Task: estimate the r²SCAN on HSE06 geometries result for P on Si's site next to Y on Zr's site in ZrSiO4 (I41/amd) (charge +1, spin 1/2, about Cs symmetry, nucleus: O with 1 Si at 1.60 Å and 2 Zr at 2.15 to 2.30 Å, 2.67 Å from the atom with the most spin, mean of 2 alike) (remark: in a test radical the isotropic part was over 25% off the all-electron value).
Answer: isotropic ¹⁷O hyperfine coupling a -5.79 MHz and axial ¹⁷O hyperfine coupling b (A∥ = a + 2b) -10.4 MHz